DFT results

Ag₂As₂S₃Te₃ (space group Cm, monoclinic) | GGA-PBE | formation energy: 0.0 eV per atom
BiYO2Te (space group I4mm), (100) surface, 5.8 Å film | GGA-PBEsol (remark: doubtful) | work function: 4.4 eV